Simulation summary

HISS gives an As dangling bond (backed by one As, one Ga and one In) with S in place of the As near the interface of Al2O3 on As-terminated In0.5Ga0.5As(001) (0.9 Å into the In0.5Ga0.5As from interface 1, the upper As-terminated (001) face of In0.5Ga0.5As against Al2O3) (remark: one site in one model; a metastable level in HSE06; includes a wider rearrangement of the stack; the same calculation in HSE06 missed its lab check) an energy of the -1/-2 transition level relative to the valence-band edge of In0.5Ga0.5As of 0.18 eV.